Simulation summary

Compound, Symmetry, Case, Functional, Remark, Result
AgCrZrTe4, No. 10, -, PBEsol, -, V/N 27.3 Å³ per atom
BiSb3S3Te3, -, sheet, HSE06, doubtful, E_vac − E_VBM 5.26 eV